According to r²SCAN, Al3Ga2Sr2Ba (P63/mmc, no. 194) has a minimum gallium–aluminum bond distance d_min of 2.68 Å, a minimum strontium–gallium bond distance d_min of 3.32 Å and a minimum barium–gallium bond distance d_min of 3.69 Å.
At the r²SCAN level, GdSiBO5 (P31, no. 144) shows a zz component of the Gd electric-field-gradient tensor in its principal axis system of -21.4 ×10²¹ V/m², a Gd-site field-gradient asymmetry parameter of 0.61, an absolute value of the nuclear quadrupole coupling constant of gadolinium of 658 MHz, a highest NQR transition frequency for Gd of 349 MHz, a zz component of the Si electric-field-gradient tensor in its principal axis system of -4.11 ×10²¹ V/m² and a Si-site field-gradient asymmetry parameter of 0.97.
At the r²SCAN level, SrAl3 (Pmmn) shows a reflectance trough wavelength of 650 nm and a R at the reflectance dip of 61 %.
According to r²SCAN+rVV10, SmPrCl3 (C2/m, no. 12) has an energy separation ΔE to the next valence band of 0.22 eV.
According to r²SCAN+rVV10 shifted to the HSE06 gap, EuPSe3 (P21/c, no. 14) has a n∞ of 2.53, a high-frequency relative permittivity of 6.42, a n at 589 nm of 2.88, a birefringence Δn at long wavelengths of 0.066, an optical anisotropy Δn (589 nm) of 0.070 and an energy at which direct absorption first reaches 1 per micrometre of 2.19 eV.
At the r²SCAN level, NbMo (Cmmm) shows a reflectance at 450 nm of 61 %, a reflectance at 550 nm of 62 %, a reflectance at 633 nm of 63 % and a reflectance at 650 nm of 63 %.
At the r²SCAN level, RuNi2Sc8 (C2/m, no. 12) shows a ρλ along the worst axis of 33.0 ×10⁻¹⁶ Ω m².
According to r²SCAN, RhZr3Hf2 (Cmmm, no. 65) has a Fermi-level DOS projected onto Hf 5d orbitals (per eV per Hf atom) of 0.85, a Fermi-level DOS projected onto Zr 4d orbitals (per eV per Zr atom) of 1.07 and a Fermi-level DOS projected onto Rh 4d orbitals (per eV per Rh atom) of 0.36.
At the HSE06 level, Ba2ErCu3O6 (P4/mmm) (remark: 4f levels left out) shows a theoretical minimum direct energy gap of 3.07 eV.
At the r²SCAN level, Zn5Ag6Mg (Immm, no. 71) shows a CIELAB lightness L* of 83, a CIELAB a* of 11, a b* value of 3 and a CIELAB chroma C* of 12.
According to r²SCAN, AuSc3C (Pm-3m, no. 221) has a density of electronic states at εF of 0.55 per eV per atom.
At the r²SCAN+rVV10 level, C12H6Br4O4S (C2/c, no. 15) shows a distance to the convex hull of 265 meV/atom, an E_coh of 4.90 eV atom⁻¹ and a density of 2.57 g/cm^3.
At the r²SCAN level, Mg5P8 (C2/m) shows a density of states effective mass for electrons of 0.48 m_e, a CB effective density of states at room temperature of 8.3e+18 cm^-3, an energy offset of the second conduction band from the first of 0.58 eV, an effective mass of holes of 0.58 m_e, a hole DOS effective mass of 1.2 m_e and an effective DOS Nv (T = 300 K) of 3.3e+19 cm^-3.
At the r²SCAN level, Hf2PdSb3 (P-4m2) shows a Fermi-level DOS projected onto Hf 5d orbitals (per eV per Hf atom) of 0.61, a Fermi-level DOS projected onto Pd 4d orbitals (per eV per Pd atom) of 0.29, a Fermi-level DOS projected onto Sb 5s orbitals (per eV per Sb atom) of 0.014 and a Fermi-level DOS projected onto Sb 5p orbitals (per eV per Sb atom) of 0.32.
At the HSE06 level, PdGd2RaO5 (P4/mbm, no. 127) shows a theoretical minimum direct energy gap of 3.96 eV and a theoretical SOC-corrected band gap of 3.84 eV.
According to r²SCAN, NaCeOsH6 (F-43m) has a net spin moment of 0.11 Bohr magnetons per atom.
According to r²SCAN, PtDyGe2 (Immm, no. 71) has a bulk modulus K of 125 GPa.
According to r²SCAN, Sc4Pd2AgZn (R-3m) has a plasma frequency of 4.68 eV, a root mean square (RMS) electron velocity on the Fermi surface of 4.97 ×10⁵ m/s, a bulk resistivity × electron mean free path of 11.8 ×10⁻¹⁶ Ω m², a smallest principal plasma frequency of 4.50 eV, a maximum Drude plasma frequency of 4.76 eV and a ρλ product along the best axis of 11.4 ×10⁻¹⁶ Ω m².
According to r²SCAN+rVV10, C22H18CoN2O10 (P-1, no. 2) has a me* of 4.40 m_e.
At the r²SCAN+U level, Cr2NiSrO8 (R-3, no. 148) shows a distance to the convex hull of 57 meV/atom and a density of 4.26 g/cm^3.
At the r²SCAN level, Ti2Ir3Al (Cmmm) shows a reflectance trough wavelength of 720 nm and a R at the reflectance dip of 44 %.
According to r²SCAN, GaCu4La2Ge3 (P-4m2, no. 115) has an ε″ (interband, 0.5 eV) of 58, an ε″ (interband, 0.75 eV) of 29, an ε″ (interband, 1 eV) of 19, an ε″ (interband, 1.25 eV) of 14, an ε″ (interband, 1.5 eV) of 15 and an ε″ (interband, 2 eV) of 16.
At the r²SCAN+U shifted to the HSE06 gap level, ZrMnBa2O6 (Fm-3m, no. 225) shows a n∞ of 2.25, a high-frequency relative permittivity of 5.07, a n at 589 nm of 2.34, a V-number of 17, an energy at which direct absorption first reaches 1 per micrometre of 3.70 eV and a theoretical absorption edge offset above Eg of 0.22 eV.
According to r²SCAN, TiScSi2 (Amm2, no. 38) has a mean atomic volume of 16.4 Å^3/atom.
According to r²SCAN, Sc4SnN3 (P63/mmc) has a reflectance at 450 nm of 34 %, a reflectance at 550 nm of 35 %, a reflectance at 633 nm of 43 % and a reflectance at 650 nm of 46 %.
According to r²SCAN, Be12Pt (I4/mmm, no. 139) has a density of electronic states at εF of 0.13 per eV per atom.
According to r²SCAN, GaKH2 (Pnma, no. 62) has an energy separation ΔE to the next valence band of 0.00 eV.
According to r²SCAN+U shifted to the HSE06 gap, HfCrBa2O6 (I4/mmm, no. 139) has a refractive index for 589 nm light polarised normal to the c axis of 2.46 and a c-axis refractive index at 589 nm of 2.18.
According to r²SCAN, ordered GeTe0.2Se0.8 (C2/m, no. 12) has an average Bader volume per Ge atom of 18.6 Å³, an average Bader volume per Te atom of 31.3 Å³ and an average Bader volume per Se atom of 26.8 Å³.
According to r²SCAN, Sc2YLaSe4 (P2/m, no. 10) has a Re εr at 633 nm wavelength of -3.3 and an Im(ε) at 633 nm of 3.0.
At the r²SCAN+rVV10 level, CaTlRbBr6 (P-31c, no. 163) shows a me* of 1.30 m_e.
According to HSE06, LiAgP2 (Cc) has a theoretical electronic band gap of 0.52 eV.